Simulation summary

* tetragonal Ru2AgNi (P4mm): DFT (r2SCAN) enthalpy of formation 0.28 eV atom⁻¹
* orthorhombic SiSn (Pnnm): DFT-LDA enthalpy of formation 0.13 eV atom⁻¹
* trigonal Pb2Sn2CdTe5 (P3m1): SevenNet-l3i5 (machine-learned potential) enthalpy of formation -0.35 eV atom⁻¹
* tetragonal CsRbSr2Bi2 (P4mm): LAK enthalpy of formation -0.76 eV atom⁻¹
* rhombohedral ScV3O6 (R3): DFT (r2SCAN) enthalpy of formation -2.92 eV atom⁻¹
* In2AlAsSb2 (I-4m2): rSCAN enthalpy of formation -0.28 eV atom⁻¹
* α-rubidium telluride (Pnma): WC (remark: doubtful: it includes the strain energy of another functional's geometry) enthalpy of formation -0.98 eV atom⁻¹
* RhPt2Pd (P4/mmm): PET-OMat-S (machine-learned potential) enthalpy of formation -0.04 eV atom⁻¹